Calculated properties

1. bare Si(111), with adatoms and rest atoms (2×2), Cl atom (in Cl3Zr; bonded to Zr; one of 3 alike) of reacted ZrCl4 (split into Cl3Zr (on Si) and Cl (on Si)), coverage 0.65 per nm²: r²SCAN ΔSCF on r²SCAN+rVV10 geometries (remark: not checked against measurements; the real surface's full reconstruction is left out; other products may be lower) Cl 2p3/2 XPS chemical shift referenced to the Cl atom bonded to Zr in the free ZrCl4 molecule -2.54 eV, ΔBE_initial(Cl 2p3/2) vs. Cl bonded to Zr in ZrCl4(g) -0.86 eV, electronic relaxation part of the chlorine 2p3/2 XPS shift, referenced to Cl attached to Zr in ZrCl4 vapour -1.68 eV
2. hydroxyl-terminated hexagonal La2O3(0001) with a surface OH density of 10.0 nm⁻², Cl atom (bonded to La of the surface; accepting 4 H bonds from O; one of 2 alike) of reacted SiH2Cl2 (split into SiH2 (on O) and 2 × Cl (on La)), adsorption density 0.83 nm⁻²: PBEsol ΔSCF on r²SCAN+rVV10 geometries (remark: not checked against measurements; one of several forms of this termination; the surface is metastable, as it has a lower form; other products may be lower; a little less sure, as it converged slowly) Cl 2p3/2 XPS chemical shift referenced to the Cl atom bonded to Si in the free SiH2Cl2 molecule -4.53 eV
3. GaAs(110) surface with every topmost Ga capped by one OH and every topmost As by one H, Cl atom (in Cl5Si2; bonded to Si; one of 5 alike) of the adsorbed product of the step O-H* + Si2Cl6 → O-Si(SiCl3)Cl2* + HCl (SiCl3 = trichlorosilyl), adsorption density 0.74 nm⁻²: r²SCAN ΔSCF on r²SCAN+rVV10 geometries (remark: not checked against measurements; the surface is metastable, as it has a lower form; the product may have lower forms) Cl 2p3/2 XPS chemical shift referenced to the Cl atom bonded to Si in the free Si2Cl6 molecule -1.17 eV, ΔBE_initial(Cl 2p3/2) vs. Cl bonded to Si in Si2Cl6(g) -0.24 eV, electronic relaxation part of the chlorine 2p3/2 XPS shift, referenced to Cl attached to Si in Si2Cl6 vapour -0.93 eV
4. bare (10-10)-oriented β-Si3N4 surface, Cl atom (bonded to Si, and to Si of the surface) of intact adsorbed SiCl4, adsorption density 0.76 nm⁻²: HSE06 ΔSCF on r²SCAN+rVV10 geometries (remark: not checked against measurements; at best metastable, as a reacted form is lower) Cl 2p3/2 XPS chemical shift referenced to the Cl atom bonded to Si in the free SiCl4 molecule 0.63 eV
5. amorphous SiO2 surface with OH at an areal density of 4.1 nm⁻², Cl atom (bonded to Nb; Cl-Nb 2.26 Å) of intact adsorbed NbCl5, adsorption density 0.69 nm⁻²: HSE06 ΔSCF on r²SCAN+rVV10 geometries (remark: not checked against measurements; one small patch, and a learned potential made the glass; the surface is metastable, as it has a lower form) EB(Cl 2p3/2) minus mean EB of the 5 Cl bonded to Nb in gaseous NbCl5 -0.76 eV
6. bare (111)-oriented iridium surface, Cl atom (in a molecule with no bond to the surface; bonded to Si; one of 6 alike) of intact adsorbed Si2Cl6, adsorption density 0.98 nm⁻²: r²SCAN ΔSCF on r²SCAN+rVV10 geometries (remark: not checked against measurements; at best metastable, as a reacted form is lower) Cl 2p3/2 BE shift (after adding the work function of the surface without adsorbates, reference: Cl attached to Si in Si2Cl6 vapor) -1.08 eV, Cl 2p3/2 BE shift, initial-state part (adsorbate-free surface WF added, reference: Cl bonded to Si in gas-phase Si2Cl6) 0.53 eV, electronic relaxation part of the work-function-corrected chlorine 2p3/2 XPS shift vs. Cl attached to Si in Si2Cl6 vapour (Φ of the adsorbate-free surface added) -1.61 eV
7. bare Ru(0001), Cl atom (bonded to Nb, and to 2 Ru of the surface; one of 2 alike) of intact adsorbed NbCl5, coverage 0.99 per nm²: r²SCAN ΔSCF on r²SCAN+rVV10 geometries (remark: not checked against measurements) ΔEB(Cl 2p3/2) + Φ(adsorbate-free surface), relative to the average over 5 Cl bonded to Nb in gaseous NbCl5 -1.96 eV, initial-state part of the Cl 2p3/2 shift (relative to Cl bonded to Nb in gaseous NbCl5, a mean over 5 such atoms, after adding the adsorbate-free surface's work function) 0.58 eV, final-state (screening) part of the Cl 2p3/2 shift (relative to Cl bonded to Nb in gaseous NbCl5, a mean over 5 such atoms, after adding the adsorbate-free surface's work function) -2.54 eV
8. am-HfO2 with a surface F concentration of 6.7 at./nm², Cl atom (bonded to Zr, and to 2 Hf of the surface) of intact adsorbed ZrCl4, adsorption density 0.84 nm⁻²: HSE06 ΔSCF on r²SCAN+rVV10 geometries (remark: not checked against measurements; one small patch, and a learned potential made the glass; the surface is metastable, as it has a lower form; a bond of the surface opens) Cl 2p3/2 XPS chemical shift referenced to the Cl atom bonded to Zr in the free ZrCl4 molecule -0.97 eV